First-principles data

r2SCAN predicts that a neutral missing indium atom (v_In) (12-fold site) in In5NiY3 [P31m, #157] (relative to the pure elements, supercell of 27 atoms) has a formation energy of 1.87 eV.
rVV10 predicts that a neutral Mo-on-Te antisite (site 2 of 4) in W2TiMoTe8 [P-6m2] (36-atom cell, from the pure elements) has a formation energy of 3.35 eV.
PET-OMAD-S (machine-learned potential) gives a neutral missing aluminum atom (v_Al) (site 3 of 4) in Al9NbTi2 [Immm, #71] (relative to the pure elements, supercell of 36 atoms) a formation energy of 2.37 eV.
r2SCAN gives a neutral hafnium-on-copper antisite (Hf_Cu) in ZnCuHfMg [F-43m, #216] (relative to the pure elements, supercell of 32 atoms) a formation energy of 1.97 eV.
LDA gives a neutral silicon-on-germanium antisite (Si_Ge) in ordered Si0.5Ge0.25Sn0.25 [I212121, #24] (relative to the pure elements, supercell of 32 atoms) (remark: doubtful: it includes the strain energy of another functional's geometry) a formation energy of 0.13 eV.
LDA predicts that a neutral B interstitial in Mg3Ni4P4 [C2/m] (33-atom cell, from the pure elements) (remark: doubtful: it includes the strain energy of another functional's geometry) has a formation energy of 1.22 eV.
PET-OMat-S (machine-learned potential) predicts that a neutral Pd vacancy in UPd2S4 [C2/c] (28-atom cell, from the pure elements) has a formation energy of 0.77 eV.
PBEsol predicts that a neutral hafnium self-interstitial (Hf_i) in Hf4SiN2 [Cmcm, #63] (relative to the pure elements, supercell of 42 atoms) has a formation energy of 7.54 eV.